Computed values

- Mn6RuRh (space group P4/mmm, No. 123): r²SCAN elastic stiffness constant C11 225 GPa, elastic stiffness constant C12 32.2 GPa, elastic stiffness constant C13 111 GPa, elastic stiffness constant C33 170 GPa, elastic stiffness constant C44 120 GPa, elastic stiffness constant C66 65.3 GPa